BeCN2 (I-4m2, tetragonal), point defect Be_i by r2SCAN with HSE06 band edges (remark: further charges may be stable) -> transition level above valence band (+2/0) 1.60 eV, transition level below conduction band (+2/0) 3.41 eV
BaO2 (C2/c, monoclinic), point defect S_O by r2SCAN with HSE06 band edges (remark: further charges may be stable) -> transition level above valence band (+1/0) 1.43 eV, transition level below conduction band (+1/0) 3.56 eV
DyPtSb (F-43m), Ge on Sb's site by HSE (remark: 4f levels left out) -> transition level above valence band (0/-1) 0.01 eV, transition level below conduction band (0/-1) 0.76 eV
W2Sr3O9 (C2/c, monoclinic), point defect Tb_Sr, site multiplicity 4, Wyckoff letter e, coordinates 0 0.24 0.25 by r2SCAN with HSE06 band edges (remark: further charges may be stable; 4f levels left out) -> transition level above valence band (+1/0) 3.57 eV, transition level below conduction band (+1/0) 0.73 eV
MgCd7Te8 (F-43m), In on Cd's site, site 4b at 0.5 0.5 0.5 by DD-RSH-CAM (remark: further charges may be stable) -> transition level above valence band (+1/-1) 2.16 eV, transition level below conduction band (+1/-1) 0.03 eV
beta-Ga2O3 (C2/m, monoclinic), point defect Na_Ga, 4i Wyckoff site with reduced coordinates (0.34, 0, 0.19) by DD-RSH-CAM -> transition level above valence band (0/-1) 1.53 eV, transition level below conduction band (0/-1) 4.20 eV, transition level above valence band (-1/-2) 2.87 eV, transition level below conduction band (-1/-2) 2.86 eV
InAgS2 (Pna21, orthorhombic), point defect Mg_In by HSE (remark: further charges may be stable) -> transition level above valence band (+1/-1) 0.21 eV, transition level below conduction band (+1/-1) 1.40 eV
Ga2Te3 (Cc, monoclinic), point defect Ga_Te, Wyckoff site 4a, x = 0.13, y = 0.42, z = 0.36 by r2SCAN+rVV10 with HSE06 band edges (remark: further charges may be stable) -> transition level above valence band (+1/-1) 0.58 eV, transition level below conduction band (+1/-1) 0.77 eV, transition level above valence band (-1/-3) 1.34 eV, transition level below conduction band (-1/-3) 0.01 eV
V2O3(SeO3)2 (P21/c), C on O's site, site 4e at 0.06 0.54 0.84 by DD-RSH-CAM (remark: further charges may be stable) -> transition level above valence band (+4/+1) 2.11 eV, transition level below conduction band (+4/+1) 2.55 eV
hexagonal La2O3, Y_La–Ge_La center by HSE (remark: Ge_La–Y_La(-1) has rearranged away from the named sites; the host may rearrange around Ge_La–Y_La(-1)) -> transition level above valence band (+1/-1) 3.42 eV, transition level below conduction band (+1/-1) 1.88 eV
La2Si2O7 (P1, triclinic), point defect Zr_La, Wyckoff site 1a, x = 0.31, y = 0.0, z = 0.49 by r2SCAN with HSE06 band edges (remark: further charges may be stable) -> transition level above valence band (+1/0) 4.96 eV, transition level below conduction band (+1/0) 1.20 eV
Ti2BaO5 (Pnma, orthorhombic), point defect Cl_O, crystallographic site 4c, frac. coords. [0.1, 0.25, 0.92] by r2SCAN with HSE06 band edges (remark: further charges may be stable) -> transition level above valence band (+1/0) 3.94 eV, transition level below conduction band (+1/0) 0.60 eV
Ca5SeS4 (C2/m, monoclinic), point defect V_Se by HSE (remark: further charges may be stable) -> transition level above valence band (+2/+1) 1.62 eV, transition level below conduction band (+2/+1) 1.61 eV, transition level above valence band (+1/0) 2.64 eV, transition level below conduction band (+1/0) 0.60 eV
PtSi3As2 (P1), Se on As's site, site 1a at 0.44 0.69 0.31 by r2SCAN with HSE06 band edges (remark: further charges may be stable) -> transition level above valence band (+1/0) 0.75 eV, transition level below conduction band (+1/0) 0.01 eV
CuYTeS (P21/c, monoclinic), point defect H_i by r2SCAN with HSE06 band edges -> transition level above valence band (+1/0) 0.47 eV, transition level below conduction band (+1/0) 0.67 eV, transition level above valence band (0/-1) 0.60 eV, transition level below conduction band (0/-1) 0.53 eV
Sr2Al6O11 (Pnnm), interstitial H by r2SCAN with HSE06 band edges -> transition level above valence band (+1/-1) 3.77 eV, transition level below conduction band (+1/-1) 2.17 eV
α-P3N5 (C2/c, monoclinic), point defect V_N, Wyckoff site 8f, x = 0.13, y = 0.36, z = 0.19 by HSE (remark: further charges may be stable) -> transition level above valence band (+1/0) 1.74 eV, transition level below conduction band (+1/0) 3.32 eV, transition level above valence band (0/-1) 2.40 eV, transition level below conduction band (0/-1) 2.65 eV, transition level above valence band (-1/-2) 4.37 eV, transition level below conduction band (-1/-2) 0.69 eV
Lu2Si2O7 (C2/m, monoclinic), point defect Mg_Lu by DD-RSH-CAM -> transition level above valence band (+3/+2) 0.07 eV, transition level below conduction band (+3/+2) 8.47 eV, transition level above valence band (0/-1) 2.46 eV, transition level below conduction band (0/-1) 6.09 eV
zircon (ZrSiO4), N_O–La_Zr center by r²SCAN (remark: La_Zr–N_O(+3) may not be converged; the host may rearrange around La_Zr–N_O(+3)) -> transition level above valence band (+3/+1) 0.39 eV
bixbyite In2O3 (Ia-3, cubic), W_In–C_O center by r²SCAN (remark: C_O–W_In(+5) has rearranged away from the named sites; the host may rearrange around C_O–W_In(+5); C_O–W_In(+5) may not be converged; a level of C_O–W_In may be missing) -> transition level above valence band (+5/+3) 0.42 eV
Zn2TeSe (Cm, monoclinic), point defect V_Se, Wyckoff site 2a, x = 0.93, y = 0, z = 0.29 by HSE -> transition level above valence band (+2/0) 0.94 eV, transition level below conduction band (+2/0) 1.16 eV, transition level above valence band (0/-2) 1.65 eV, transition level below conduction band (0/-2) 0.45 eV
CsNiCl3-type CdCsBr3, point defect Ba_Cs by r2SCAN+rVV10 with HSE06 band edges -> transition level above valence band (+1/0) 3.21 eV, transition level below conduction band (+1/0) 0.91 eV
BaZn(CO3)F2 (P63/m), F vacancy by HSE (remark: further charges may be stable) -> transition level above valence band (+1/-1) 5.18 eV, transition level below conduction band (+1/-1) 1.97 eV
SnMgN2 (Pna21, orthorhombic), point defect H_i by r2SCAN with HSE06 band edges -> transition level above valence band (+1/0) 2.24 eV, transition level below conduction band (+1/0) 0.03 eV
HfO2 (Pca21), Sc on Hf's site next to Sr on Hf's site by r²SCAN (remark: the host may rearrange around Sc_Hf–Sr_Hf(+2); the host may rearrange around Sc_Hf–Sr_Hf(+1)) -> transition level above valence band (+2/+1) -0.22 eV
PdCaP2O7 (Imma, orthorhombic), point defect Cl_O, Wyckoff 16j, x = 0.22, y = 0.14, z = 0.44 by r2SCAN with HSE06 band edges -> transition level above valence band (+1/0) 1.04 eV, transition level below conduction band (+1/0) 1.34 eV
ZnSr2N2 (I4/mmm, tetragonal), point defect N_Zn by r2SCAN with HSE06 band edges (remark: further charges may be stable) -> transition level above valence band (+3/+1) 0.49 eV, transition level below conduction band (+3/+1) 1.18 eV
VYO4 (Cmcm, orthorhombic), point defect Mg_Y by HSE -> transition level above valence band (+1/-1) 1.12 eV, transition level below conduction band (+1/-1) 3.76 eV
W3Te2Se4 (P-6m2, hexagonal), point defect H_i by HSE -> transition level above valence band (+1/0) 1.04 eV, transition level below conduction band (+1/0) 0.05 eV
BaSb2O6 (P-31m, trigonal), point defect C_O by HSE (remark: further charges may be stable) -> transition level above valence band (+4/+2) 1.05 eV, transition level below conduction band (+4/+2) 3.78 eV, transition level above valence band (+2/0) 3.12 eV, transition level below conduction band (+2/0) 1.71 eV, transition level above valence band (0/-1) 4.13 eV, transition level below conduction band (0/-1) 0.70 eV
4H-SiC (P63mc, hexagonal), Ti_Si–C_Si center by HSE -> transition level above valence band (0/-1) 2.83 eV, transition level below conduction band (0/-1) 0.31 eV
YBO2Se (Cmc21, orthorhombic), point defect F_O, Wyckoff site 4a, x = 0, y = 0.12, z = 0.52 by r2SCAN with HSE06 band edges -> transition level above valence band (+1/0) 2.58 eV, transition level below conduction band (+1/0) 0.70 eV, transition level above valence band (0/-1) 2.90 eV, transition level below conduction band (0/-1) 0.38 eV